{"compound": "the gas-phase dissociative electron attachment e⁻ + Zr(NMe2)3(SMe) → Zr(NMe2)3 + SMe⁻", "method": "B2GP-PLYP-D3(BJ)//ωB97X-D3(BJ)", "remark": "not checked against measurements", "reaction threshold energy from thermochemistry at 0 K [eV]": 2.22}
{"compound": "amorphous phase of TiO₂", "system": "reaction Ti-O + CH3OH → Ti-OCH3 + H-O of one molecule with one Ti-O bond, attack on Ti bonded to 6 O, cleaving one typical 1.97 Å bond to O that links 3 Ti, at 102° and 145° to that bond", "method": "r2SCAN+rVV10", "remark": "a learned potential made the glass; other bonds change too", "zero-point energy correction to the pre-reaction complex energy (relative to the free gas and the empty glass) [eV]": 0.11}
{"compound": "slab model of the orthorhombic Pca21 HfO₂ (011) surface (free-standing, 8 cation layers)", "system": "polarization axis c, +1.5% applied biaxial strain, 1 OH⁻ bound to the positively poled surface and as many H⁺ to the negatively poled one per 38 Å² cell", "method": "r2SCAN on r2SCAN+rVV10 geometries", "remark": "not checked against measurements; the bare film is only metastable", "H₂O uptake energy of the bare film, normalised to the number of charge pairs placed on its faces (negative if favourable) [eV]": -2.703}
{"compound": "H_i in a-Ga-Zn-O (Ga:Zn = 1:5)", "system": "S2 (150-atom structural model)", "method": "r2SCAN + transition-state theory", "remark": "a learned potential made the glass; the activation energy is too high, to judge by measurements", "defect diffusivity at 100 °C in charge state +1, as log10(D in cm²/s)": -21.3, "defect diffusivity at 200 °C in charge state +1, as log10(D in cm²/s)": -17.0, "defect diffusivity at 300 °C in charge state +1, as log10(D in cm²/s)": -14.1, "defect diffusivity at 400 °C in charge state +1, as log10(D in cm²/s)": -12.1}
{"compound": "clean Cu(110)", "system": "ordered monolayer of the amine C18H39N (R-NH2 → RNH2*, R = octadecyl), coverage 4.46 molecules nm⁻², 2 per surface cell", "method": "r2SCAN+rVV10 on rev-vdW-DF2 geometries", "remark": "this kind of calculation missed its lab check; such changes were mostly too negative; a thicker slab binds a little more weakly", "ΔΦ [eV]": -2.56}
{"compound": "clean GaN(10-10) apart from one Al atom occupying the nearest like top-layer site not bonded to the site", "system": "reaction NH3(g) + CH3* → NH2* + CH4(g) (exchange with a surface group; the molecule's H atom bonds to the surface group's C atom, and the rest of the molecule stays on the surface) at a surface Ga atom, H* on an N next to the site, 1.32 nm² cell", "method": "transition-state theory on rev-vdW-DF2//r2SCAN+rVV10", "remark": "not checked against measurements", "log rate (base 10, s⁻¹ per free site) with the gas at 1 Torr as the initial state, at 700 °C": 4.0, "log rate (base 10, s⁻¹ per free site) with the gas at 1 Torr as the initial state, at 900 °C": 3.7, "log rate (base 10, s⁻¹ per free site) with the gas at 1 Torr as the initial state, at 1100 °C": 3.5, "lg(k/s⁻¹), adsorbed state → TS, at 700 °C": 6.2, "lg(k/s⁻¹), adsorbed state → TS, at 900 °C": 7.4, "lg(k/s⁻¹), adsorbed state → TS, at 1100 °C": 8.3}
{"compound": "monoclinic Ga₂O₃", "system": "zirconium-for-gallium substitution next to a calcium-for-gallium substitution (Zr_Ga–Ca_Ga), lowest-energy configuration for each charge state", "method": "HSE06", "remark": "not checked against measurements", "trap level Et − Ev (+/0) [eV]": 0.50, "dε(+1/0)/dP, referenced to the VBM [meV/GPa]": -5, "linear pressure coefficient of E_CBM − ε(+1/0) [meV/GPa]": 51}
{"compound": "C-type Y₂O₃", "system": "hafnium-for-yttrium substitution next to an aluminum-for-yttrium substitution (Hf_Y–Al_Y), charge 0, C1 symmetry, local vibrational mode: the 2nd highest of 2 found about its light atoms, mainly a stretch of O-Al", "method": "r2SCAN", "fractional contribution to the mode's kinetic energy from the larger contributor of 2 oxygen atoms 1.81 Å from the defect's aluminum": 0.53, "KE(defect Al)/KE(mode)": 0.12, "modal KE fraction (O neighbour, 1.88 Å from defect Al)": 0.11, "KE(O)/KE(mode) for O at 1.81 Å from defect Al (lower ratio of 2 such atoms)": 0.11}
{"compound": "HCl-mediated Nb–O bond scission in the Nb₂O₅ model cluster NbO(OH)₂-ONbO(OH)₂ in water", "system": "reactants plus 3 explicit H2O, preformed etchant complex conc. 1 M, incoming group attaches to the metal first", "method": "ωB97M-V/C-PCM//B3LYP-D4", "remark": "this method missed its lab check; the metal has fewer neighbors than in many solids, so may react far more easily than its film; the metal may hold too few waters; ωB97M-V's barriers on metals are below measured ones; forms with a further bridge, which can be much lower, were left out", "activation free energy at 25 °C (largest rise from the reactants or any earlier minimum) [kJ mol⁻¹]": 41.8, "log10 of the pseudo-first-order Eyring rate constant per bond in s⁻¹ at 25 °C and 1 mol/L preassociated etchant": 5.5}
{"compound": "near-interface carbon interstitial in SiO₂/4H-SiC(11-20)", "system": "amorphous SiO₂ side of interface 2, depth 4.6 Å, bound to 1 O and 1 Si in the +2 charge state, 1 O and 2 Si in the -2 state", "method": "HSE06", "remark": "one site in one model; a metastable level; includes a wider rearrangement of the stack; its rebonding leaves an atom further out short of a bond; not converged with the cell's size; this method missed its lab check; includes rebonding", "E_opt(+2 → +1) above EV of 4H-SiC [eV]": 2.74, "structural relaxation energy after vertical charging, q = +2 to q = +1 [eV]": 1.05, "offset ΔQ of the potential energy minima in the configuration coordinate diagram, +2/+1 [amu^½ Å]": 9.8}
{"compound": "clean h-La₂O₃(0001) surface", "system": "ordered monolayer of the thiol C10H5F17S (R-SH → RS* + H*, R = 1H,1H,2H,2H-perfluorodecyl, H* on a surface anion), coverage 3.74 molecules nm⁻², 2 per surface cell", "method": "rev-vdW-DF2", "remark": "this kind of calculation missed its lab check; such tilts were far too large; includes a rearrangement of the surface", "average angle between the molecular tails and the surface normal [°]": 28}
{"compound": "Ge(110), with one H on each top Ge atom", "system": "etch step (*Ge)(*GeH)GeF2 + H2O(g) → (*Ge)GeF2(OH) + *GeH2 (H2O breaking the Ge-Ge chain bond; once the site has reacted with 1 HF), 1.36 nm² cell", "method": "r2SCAN+rVV10", "remark": "this method missed its lab check on barriers", "barrier height ΔE‡ above the adsorbed pre-reaction complex [eV]": 1.50, "saddle-point energy relative to the separated-reactant asymptote [eV]": 1.17, "energy barrier for the reverse reaction [eV]": 0.86}
{"compound": "MoC", "space_group": "P-6m2", "system": "palladium diffusing by the vacancy mechanism, occupying the C lattice site, associated with a missing C atom", "method": "r2SCAN", "remark": "not checked against measurements; an upper bound; activation energies built on it missed their lab check", "Em in the (001) plane [eV]": 2.92, "upper limit on the migration energy for diffusion in all three dimensions [eV]": 4.47, "maximum saddle-point energy of the dopant-moving jumps, with the lowest dopant–vacancy pair as zero [eV]": 1.40}
{"compound": "cubic diamond (C)", "system": "native carbon interstitial (Cᵢ), total magnetic moment 0 μB for q = 0 and 1 μB for q = -1", "method": "DD-r2SCAN", "remark": "the spin is unsure; may be a broken-symmetry spin state; such values missed their lab check", "vertical emission energy for radiative electron capture at charge state 0 [eV]": 1.05, "E_abs for electron photoemission to the conduction band from q = -1 (vertical) [eV]": 1.17, "vertical PL energy, valence band hole captured by the defect at q = -1 [eV]": 4.41, "vertical optical ionization energy, hole to the valence band, initial charge state 0 [eV]": 4.54}
{"compound": "antipolar Pbca phase of ZrO₂ with 6.25% Ce substitution on the cation sublattice", "system": "+2% biaxial strain relative to the polar phase's (001) plane, lowest-energy orientation for this phase, one Zr₃₀Ce₂O₆₄ SQS cell", "method": "r2SCAN+rVV10", "Q_Bader(Ce), mean [e]": 2.41, "Q_Bader(Zr), mean [e]": 2.69, "Q_Bader(O), mean [e]": -1.34}
{"compound": "amorphous phase of Zr₂Al₂O₇", "system": "reaction Al-O + HCl → Al-Cl + H-O of one molecule with one Al-O bond, local environment of one typical 2.08 Å bond: 5 O around the attacked Al, 2 Al and 2 Zr around the departing O, with angles of 91°, 94° and 109° to the bond at the latter", "method": "PBE0-D3(BJ) on r2SCAN+rVV10 geometries", "remark": "a learned potential made the glass", "calculated Γ-point band gap of the cell before the molecule is introduced [eV]": 6.20}
{"compound": "the gas-phase ion-pair formation e⁻ + VCl3(NHtBu) → VCl2(NHtBu)⁺ + Cl⁻ + e⁻", "method": "B2GP-PLYP-D3(BJ)//ωB97X-D3(BJ)", "remark": "not checked against measurements; spin-contaminated", "reaction threshold energy from thermochemistry at 0 K [eV]": 7.68}
{"compound": "product complex of the gas-phase silylation Ta(N(CH₃)₂)5 + SiH₂Cl₂ → Ta(N(CH₃)₂)4(SiHCl₂) + HN(CH₃)₂", "system": "singlet state", "method": "PBE0-D3(BJ)//ωB97X-D3(BJ)", "remark": "not checked against measurements", "ΔH_298 with respect to the isolated reactants [kJ mol⁻¹]": -17.5}
{"compound": "clean NiAl(110)", "system": "ordered monolayer of the sulfonic acid C8H18O3S (R-SO3H → RSO3* + ½ H2, R = octyl), coverage 4.33 molecules nm⁻², 1 per surface cell", "method": "BEEF-vdW on rev-vdW-DF2 geometries", "remark": "this kind of calculation missed its lab check; such changes were mostly too negative", "ΔΦ [eV]": -1.35}
{"compound": "h-BN", "space_group": "P6₃/mmc", "system": "nitrogen antisite on the boron site next to an aluminum-for-boron substitution (N_B–Al_B), charge +1, S = 1/2, close to C1 site symmetry, experimental lattice parameters", "method": "HSE06", "total spin-up minus spin-down population of the Al atoms [electrons]": 0.01, "total spin-up minus spin-down population of the B atoms [electrons]": 0.09, "total spin-up minus spin-down population of the N atoms [electrons]": 0.89}
{"compound": "interstitial-type In defect near the boundary of non-crystalline HfO₂ on non-crystalline In₃GaZn₂O₈", "system": "6.2 Å into the amorphous In3GaZn2O8 from interface 2, bonded to 6 O at charge +3", "method": "r2SCAN", "remark": "one site in one model; shallow levels aren't counted; includes a wider rearrangement of the stack; the defect moves or rebonds away from this site", "equilibrium charge state over the entire bandgap of amorphous In₃GaZn₂O₈ [e]": 3}
{"compound": "an extra O atom in amorphous Ti47N33O20", "system": "mean over cells", "method": "r2SCAN", "remark": "not checked against measurements; the glass itself settled at a site, which makes this unsure; a cell of the glass isn't fully settled; a most stable site has a host atom moved to another place, and a lower one may have been missed; a learned potential made the glass", "zero-point correction to the solution energy at the most stable site (from triplet O2 gas) [eV]": 0.03}
{"compound": "amorphous In-Ga-Zn-O (In:Ga:Zn = 1:3:6)", "system": "H atom (neighbours Zn at 1.62 Å (which has 3 O), Zn at 1.83 Å (4 O); nearest O at 2.60 and 2.64 Å) at interstitial H (charge -1; as H on metal; nearest metals Zn at 1.6 Å, Zn at 1.8 Å, Ga at 2.5 Å, Zn at 3.1 Å and Zn at 3.3 Å)", "method": "r2SCAN", "remark": "such values missed their lab check, which had only other elements; a learned potential made the glass; usually not the lowest form at this charge", "²H quadrupolar coupling constant (C_Q) [MHz]": 0.047, "asymmetry parameter of the nuclear quadrupole interaction": 0.76}
{"compound": "baddeleyite (ZrO₂)", "system": "ruthenium-for-zirconium substitution (Ru_Zr), charge -1, spin 1/2, about C1 symmetry, nucleus: Zr with 7 O at 2.05 to 2.29 Å, 3.33 Å from the atom with the most spin", "method": "r2SCAN on HSE06 geometries", "remark": "hardly checked against measurements for such a metal; the isotropic part is numerically unsure by about 3 MHz; the isotropic part lacks core polarization; in a test radical the isotropic part was over 25% off the all-electron value", "isotropic component of the ⁹¹Zr hyperfine tensor [MHz]": -8.35}